{"formula": "hafnon (hafnium(IV) silicate)", "case": "Ti at the Hf position neighboring P at the Si position (Ti_{Hf}–P_{Si}), charge -3, C1 symmetry", "xc": "PBEsol at r2SCAN's lattice", "mean distance from P to 3 O neighbours (for the defect's P) [Å]": 1.590}